DFT results

Within WC, Ag2AlGaS4 in I-4 (remark: doubtful: it includes the strain energy of another functional's geometry) is found to have an energy of mixing from AgGaS2 and AgAlS2 in the I-42d structure of 1.459 meV/atom.